Computed values

formula  system  theory  min. d(O–Cu), adsorbate O to surface Cu [Å]
ReO3Me adsorbed on bare Cu(111)  coverage 1.14 per nm², intact  vdW-DF2  2.08